| crystal | system | theory | remark | log₁₀ of the forward reaction rate (s⁻¹) including zero-point energy at 125 °C | log₁₀ of the forward reaction rate (s⁻¹) including zero-point energy at 400 °C | decadic logarithm of the ZPVE-corrected rate constant of the reverse reaction in s⁻¹ at 125 °C | decadic logarithm of the ZPVE-corrected rate constant of the reverse reaction in s⁻¹ at 400 °C |
|---|---|---|---|---|---|---|---|
| dangling bond on Si back-bonded to one Ge, one O and one Si near the interface between SiO2 and Si0.5Ge0.5(001) strained to the Si lattice | 0.7 Å into the Si0.5Ge0.5 from interface 2, total charge 0, reaction: Si-H + H2O → Si-OH + H2 | HSE06 + transition-state theory with a kT/h prefactor | one path at one site in one model; the bonds that change differ from those named; an end point may not be fully relaxed; not checked against measurements | -5.9 | 2.0 | -5.6 | 2.2 |